DFT-r2SCAN gives a Sb-for-Mg substitution (SbMg) in rutile magnesium fluoride a distance from the Sb atom to its nearest neighbour, F (charge -1) of 2.21 Å, a displacement of the Sb atom from the lattice site (charge -1) of 0.03 Å, a distance from the Sb atom to its nearest neighbour, F (charge -2) of 2.13 Å, a displacement of the Sb atom from the lattice site (charge -2) of 0.96 Å, a distance from the Sb atom to its nearest neighbour, F (charge -3) of 2.18 Å and a displacement of the Sb atom from the lattice site (charge -3) of 1.06 Å.